tetragonal tin zirconium oxide SnZrO$_{3}$ (#99) by rSCAN => electron band mass 0.34 m0
rhombohedral strontium lutetium hafnium oxide SrLu$_{2}$HfO$_{6}$ (#148), (0001)-plane biaxial strain: +2% by MS2 => electron band mass 0.43 m0
rhombohedral lead zirconium oxide PbZrO$_{3}$ (#148) by DFT-PBEsol => electron band mass 0.95 m0
trigonal CaVAsO$_{6}$ (#149) by DFT-r2SCAN => electron band mass 1.09 m0
monoclinic TiAsO$_{4}$F (#12), with the lattice vectors of HfAsO$_{4}$F by DFT-r2SCAN (remark: doubtful) => electron band mass 4.38 m0
C18H12N4 (P-1), at 1 GPa by r2SCAN+rVV10 => electron band mass 0.94 m0
tetragonal sodium aluminum hydride Na$_{2}$AlH$_{5}$ (#123) by AM05 => electron band mass 0.43 m0
monoclinic CdScAlS$_{2}$Te$_{2}$ (#5) by AM05 => electron band mass 0.86 m0
monoclinic cesium thallium gallium oxide Cs$_{3}$Tl$_{2}$GaO$_{6}$ (#12), (010) biaxial strain, ε$_{∥}$ = +1.5%, ε$_{⊥}$ = 0 by DFT-HSE06 => electron band mass 0.29 m0
orthorhombic magnesium tin zinc oxide MgSn$_{2}$ZnO$_{4}$ (#44) by r2SCAN+D3(BJ) => electron band mass 0.27 m0
tetragonal sodium lanthanum titanium oxide NaLaTi$_{2}$O$_{6}$ (#123), (100)-plane biaxial strain: +2% by DFT-PBEsol (remark: doubtful) => electron band mass 0.61 m0
rhombohedral magnesium lanthanum bismuth oxide Mg$_{2}$LaBiO$_{6}$ (#146) by DFT-r2SCAN => electron band mass 0.54 m0
rhombohedral thallium manganese lead fluoride Tl$_{4}$MnPbF$_{12}$ (#166), external pressure of 6 GPa by LAK => electron band mass 3.25 m0
monoclinic indium oxide In$_{2}$O$_{3}$ (#12), external pressure of 15 GPa by MS2 => electron band mass 0.16 m0 [measured: In2O3 (Ia-3) at ambient pressure: electron mass = 0.3 m_e (crystalline)]
Al8P2As4BiSb (I-42m) by mBEEF => electron band mass 0.33 m0
zinc-blende SiGe (#216), +2% [001] uniaxial strain, lateral dimensions fixed by DFT-HSE06 => electron band mass 0.26 m0